unsupported 5-cation-layer ZrO₂ (111) slab cleaved from the cubic Fm-3m phase, surface loading of 2 H₂O for every 45 Å² of each face; one-shot HSE06 on r²SCAN+rVV10 orbitals and geometries (remark: the same calculation in r2SCAN+rVV10 missed its lab check; the film left that phase as it relaxed, and what it became depends on the search; the bare film was held to its symmetry); ΔE per adsorbed H₂O with respect to the clean film (negative when adsorption is favored) -1.409 eV